When La6IrO12 (R-3, #148) is calculated with a search for hops corrected in HSE06 (with a learned potential, which alone relaxed some or all structures), the migration barrier for O by vacancies in all three directions, by HSE06 is 0.70 eV.